Simulation summary

At the DFT (r2SCAN) level, hexagonal Cs2Be2PAs in P-6m2, No. 187 shows a density of 4.237 g/cm³, a mean distance to the nearest neighbour of 2.712 Å, a lattice constant a of 3.854 Å, a lattice constant c of 11.88 Å and a mean distance from the Cs site to its 12 nearest neighbours of 3.710 Å.
At the PET-OMat-S (machine-learned potential) level, HfVZn in P4/nmm (remark: without LO-TO splitting) shows a highest zone-center phonon of 246 cm-1.